Calculated properties

DFT-r2SCAN predicts that monoclinic Ag₂Au₂In (C2/c, #15) has a nearest neighbours (Au–In) of 2.89 Å and a nearest neighbours (Ag–Au) of 2.90 Å.
DFT-r2SCAN predicts that triclinic BaBeO₇P₂ (P1̄, #2) has a nearest neighbours (P–O) of 1.49 Å, a nearest neighbours (Be–O) of 1.61 Å and a nearest neighbours (Ba–O) of 2.72 Å.
DFT-r2SCAN gives Cr2Ni9Sb (P4/mmm) a nearest neighbours (Cr–Ni) of 2.48 Å, a nearest neighbours (Ni–Ni) of 2.49 Å and a nearest neighbours (Ni–Sb) of 2.54 Å.
r2SCAN+rVV10 predicts that trigonal Nb₂O₇Tl₄ (P3̄m1, #164) has a nearest neighbours (Nb–O) of 1.83 Å and a nearest neighbours (Tl–O) of 2.46 Å.
r2SCAN+U predicts that monoclinic Bi₃Cr₂FeO₁₂ (C2/c, #15) has a nearest neighbours (Cr–O) of 1.62 Å, a nearest neighbours (Fe–O) of 1.91 Å and a nearest neighbours (Bi–O) of 2.18 Å.
DFT-r2SCAN gives monoclinic NpRh₂S₆Tl₂ (C2/m, #12) a nearest neighbours (Rh–S) of 2.41 Å, a nearest neighbours (Np–S) of 2.68 Å and a nearest neighbours (Tl–S) of 3.17 Å.
r2SCAN+rVV10 gives RbCuZrTe2S (Cmcm) a nearest neighbours (Cu–S) of 2.33 Å, a nearest neighbours (Cu–Te) of 2.58 Å, a nearest neighbours (Zr–S) of 2.67 Å and a nearest neighbours (Rb–S) of 3.44 Å.
DFT-r2SCAN gives orthorhombic PdV₂W (Cmmm, #65) a nearest neighbours (V–Pd) of 2.64 Å and a nearest neighbours (W–W) of 2.66 Å.
DFT-r2SCAN gives orthorhombic CoPdRh (Cmcm, #63) a nearest neighbours (Co–Co) of 2.32 Å, a nearest neighbours (Co–Pd) of 2.51 Å and a nearest neighbours (Co–Rh) of 2.59 Å.
DFT-r2SCAN predicts that rhombohedral barium hexafluoroplatinate (R3̄, #148) has a nearest neighbours (Pt–F) of 1.95 Å and a nearest neighbours (Ba–F) of 2.81 Å.
DFT-r2SCAN gives orthorhombic CrN₃Sr₃ (Cmcm, #63) a nearest neighbours (Cr–N) of 1.75 Å and a nearest neighbours (Sr–N) of 2.54 Å.
r2SCAN+rVV10 gives orthorhombic F₂STl₄ (Cmcm, #63) a nearest neighbours (Tl–F) of 2.48 Å and a nearest neighbours (Tl–S) of 2.86 Å.